DFT results

| crystal | symmetry | theory | remark | result |
|---|---|---|---|---|
| Zr5Sb3Se | P63/mcm | r2SCAN | - | V/N 21.5 Å³/atom |
| FeAuBr3Cl | P1 | HSE06 | - | largest absolute integrated magnetization in any Fe atomic sphere 3.85 μ_B; largest absolute integrated magnetization in any Cl atomic sphere 0.17 μ_B; largest absolute integrated magnetization in any Br atomic sphere 0.16 μ_B |
| monoclinic Ca3Tm2UN6 | C2/m | r²SCAN shifted to the HSE06 gap | - | refractive index at 589 nm normal to the ab plane 2.58; b-axis refractive index at 589 nm 2.73; real part of the refractive index for E ∥ a at 589 nm 2.73 |
| Cs2Ni3Te4 | Fmmm | HSE06 | - | calculated VBM–CBM gap 1.39 eV |
| PaIO6 | R-3 | r2SCAN | - | me* (DOS) 4.2 m0; effective conduction band density of states (300 K) 2.1e+20 cm⁻³; E_CB2 − E_CB1 0.52 eV; valence-band hole effective mass 2.9 m0; density-of-states mass md* for holes 6.7 m0; effective valence band density of states (300 K) 4.3e+20 cm⁻³ |
| rhombohedral NpPo | R-3m | r²SCAN+rVV10 | Three compounds that might be among its lowest competing phases, Np5Po3 (structure by analogy, space group P6_3/mcm, with 16 atoms in its primitive cell), Np3Po4 (structure by analogy, space group I-43d, with 14 atoms in its primitive cell) and Np2Po3 (structure by analogy, space group I-42d, with 40 atoms in its primitive cell), went uncalculated, so the energy above the hull may be too low | E above hull 11 meV atom⁻¹ |
| rhombohedral Rh10As4P | R-3m | r2SCAN | - | Re εr at 633 nm wavelength 1.2; ε″(633 nm) 16 |
| BaZnCl4 | Pbcn | r²SCAN+rVV10 | - | Vzz(Ba) -3.32 ×10²¹ V/m²; EFG asymmetry parameter η at the Ba site 0.75; absolute value of eQV_zz/h at the barium nucleus 18.9 MHz; highest zero-field quadrupole resonance frequency of the Ba nuclei 10.3 MHz; Vzz(Zn) -1.66 ×10²¹ V/m²; EFG asymmetry parameter η at the Zn site 0.37 |
| monoclinic Pd2Au2Zn7 | C2/m | r2SCAN | - | reflectance at 450 nm 64 %; reflectance at 550 nm 66 %; reflectance at 633 nm 73 %; reflectance at 650 nm 74 % |
| trigonal Sr3MnSb2O9 | P-3m1 | r²SCAN+U | - | absolute value of eQV_zz/h at the antimony nucleus 71.6 MHz; highest zero-field quadrupole resonance frequency of the Sb nuclei 21.5 MHz |
| orthorhombic Na3MoO3N | Pmn21 | r²SCAN shifted to the HSE06 gap | - | direct optical absorption onset E_onset at 1 μm⁻¹ 5.25 eV; calculated absorption onset energy minus bandgap 0.18 eV; direct optical absorption onset E_onset at 10 μm⁻¹ 5.31 eV; linear absorption coefficient (direct transitions, 589 nm) 0.00 per μm; ideal solar cell efficiency for a 0.5 μm thick absorber with direct absorption only 0.0 % |
| tetragonal YWMnSi2 | I-4m2 | r2SCAN | - | Si–Si nearest-neighbor distance 2.43 Å; first-neighbor distance r(Mn–Si) 2.49 Å; first-neighbor distance r(W–Si) 2.49 Å; first-neighbor distance r(Y–Si) 3.04 Å |
| tetragonal VMn5Al4 | P4/mmm | r2SCAN | - | DOS at the Fermi level 0.47 per eV per atom |
| Ru5Rh | Cm | r2SCAN | - | Ru-4d N(EF) per eV per Ru atom 0.78; Rh-4d N(EF) per eV per Rh atom 0.75 |
| trigonal LaPtCrO6 | P-31c | r2SCAN | - | average electron effective mass 3.40 m0 |
| tetragonal RbKHgO2 | I4mm | r²SCAN+SOC | - | r2SCAN band gap with spin-orbit coupling 2.44 eV |
| monoclinic Fe2Pt | C2/m | r2SCAN | - | average Bader volume per Fe atom 10.8 Å3; average Bader volume per Pt atom 18.6 Å3 |
| monoclinic Cs6AuBr3F2 | C2/m | r²SCAN+rVV10 | - | first-neighbor distance r(Cs–F) 2.96 Å; first-neighbor distance r(Cs–Au) 3.41 Å; first-neighbor distance r(Cs–Br) 3.43 Å |
| rhombohedral Sr4Zn2In | R-3m | r2SCAN | - | width of the photon-energy range with hyperbolic dispersion 0.00 eV; ⟨ε2^inter⟩ (800–2500 nm) 38 |
| trigonal KMnScF6 | P-31c | r²SCAN+U | - | E above hull 37 meV atom⁻¹; theoretical density 2.81 g cm⁻³ |
| MnF4 | P21/c | r²SCAN+U+rVV10 shifted to the HSE06 gap | - | refractive index (589 nm, 38° from c) 1.72; b-axis refractive index at 589 nm 1.77; n (λ = 589 nm, E at 34° to a) 1.79 |
| monoclinic ZrTiSi2 | P21/m | r2SCAN | - | σ_abs/V for a small spherical nanoparticle in water at λ = 400–700 nm 14 μm²/μm³; σ_abs/V for a small spherical nanoparticle in water at λ = 700–1350 nm 5.2 μm²/μm³ |
| tetragonal Y3ScAg2 | P4/mmm | r2SCAN | - | DOS at the Fermi level 0.78 per eV per atom |
| tetragonal Sc4Ag3Ga | P4/mmm | r2SCAN | - | worst-axis resistivity scaling figure of merit ρ0 × λ 19.5 ×10⁻¹⁶ Ω m² |